DFT results

formula	symmetry	system	method	result
ZrTaC2	Pmmm, no. 47	-	GGA-PBEsol	calculated E_gap 0.00 eV
ordered CsCl0.5Br0.5	P4mm, no. 99	(001)-plane biaxial strain: -1.5%	PET-OMAD-S (machine-learned potential)	volume 35.0 Å3/atom